Simulation summary

According to DFT-r2SCAN, AuCaGe2 [Cmcm, no. 63] (constrained to the SrAuGe2 lattice) has a calculated band gap of 0.00 eV.

According to DFT-PBEsol, CuLuO2 [R-3m, no. 166] has a calculated band gap of 2.39 eV.

According to DFT-r2SCAN, Ba2NiAg3Si2 [P3m1] (on the lattice of Ba2NiCu3Si2) has a calculated band gap of 0.00 eV.

According to r2SCANh, ordered Mg0.25Cd0.75S0.25Se0.75 [P3m1, no. 156] ((0001) plane strained biaxially by -3%) has a calculated band gap of 1.99 eV.

At the r2SCAN+rVV10 level, GaBi4Se7 [P-3m1] shows a calculated band gap of 0.00 eV.

At the DFT-HSE06 level, ordered Cd0.8Zn0.2S [R3m, no. 160] ((0001) plane strained biaxially by +1.6%) shows a calculated band gap of 2.19 eV.

According to DFT-HSE06, CoPt7 [Fm-3m, no. 225] has a calculated band gap of 0.00 eV.

At the DFT-HSE06 level, Cd4OS3 [Pmn21, no. 31] shows a calculated band gap of 1.79 eV.

At the TASK level, Cl5FK2Tc [I4mm, no. 107] shows a calculated band gap of 0.00 eV.

At the r2SCAN+rVV10 level, Ga2STe2 [C2/m, no. 12] shows a calculated band gap of 1.10 eV.

According to HSE06+D3(BJ), S2Sb [Pa-3, no. 205] has a calculated band gap of 0.00 eV.

According to HSE12s, CrB [Cmcm] (+4.5% shear strain between [001] and [010]) has a calculated band gap of 0.00 eV. Experimentally, unstrained CrB (orthorhombic, Bf type, Cmcm) has a band gap of 0 eV (metallic, no gap).

At the AM05 level, Mg3Al2P4 [C2/c] shows a calculated band gap of 1.18 eV.

According to CAM-B3LYP, 2H-ScCuO2 [P63/mmc] (+4.5% shear strain between [11-20] and [1-100]) has a calculated band gap of 6.77 eV. As measured, unstrained ScCuO2 (phase not stated) has a band gap of 3.5 eV.

At the DFT-PBEsol level, HgZn3S2Te2 [R3m] shows a calculated band gap of 0.00 eV.

At the DFT-HSE06 level, CaO6Pb2Zr [P4mm, no. 99] shows a calculated band gap of 2.10 eV.

At the HSE12s level, Mg2O5Sc2 [P63/mmc, no. 194] shows a calculated band gap of 4.83 eV.

According to DFT (LDA), Ag2Ca3Sn [P4/mmm, no. 123] has a calculated band gap of 0.00 eV.

According to DFT-r2SCAN, Ba2F8Ge [C2/m, no. 12] has a calculated band gap of 6.06 eV.

At the DFT-r2SCAN level, PdPtSb4 [P4/mmm, no. 123] shows a calculated band gap of 0.00 eV.

According to TPSSh, NiSeBr [C2/m] has a calculated band gap of 0.64 eV.

According to DFT-HSE06, ZrTi3Si3Ge [Pm] (+1.8% shear strain between [100] and [010]) has a calculated band gap of 0.00 eV.

According to HSE06+D3, SnGeO3 [P21/m] has a calculated band gap of 2.82 eV.

According to TM, Al3BaCu6Eu2 [C2/m, no. 12] ((010) plane strained biaxially by +2.4%) has a calculated band gap of 0.00 eV.